We ran r2SCAN on r2SCAN+rVV10 geometries on a surface Ru atom (bonded to H, 6 Al and 4 Ru, and to 2 Si of the adsorbate; 0.2 Å above the adsorbate-free surface's top heavy atom) beside reacted trisilylamine (split into H4NSi3 (on Al and Ru) and 5 × H (on Ru)) on clean RuAl(110) slab (surface concentration Γ = 1.00 nm⁻²) (remark: other products may be lower) and found that its ground-state q_Bader(Ru) is -1.56 e and its q_Bader(Ru) with the core hole (hole charge included) is -1.48 e.

When a surface Ru atom (bonded to 9 Ru, and to O and C of the adsorbate; level with the adsorbate-free surface's top heavy atom) beside reacted tricarbonyl(2,3-dimethylbutadiene)ruthenium (split into C8H10O2Ru (on Ru) and CO (on Ru)) on bare Ru(0001) surface (surface concentration Γ = 0.99 nm⁻²) is calculated with r2SCAN on r2SCAN+rVV10 geometries (remark: other products may be lower), the ground-state q_Bader(Ru) is 0.19 e and the q_Bader(Ru) with the core hole (hole charge included) is -0.11 e.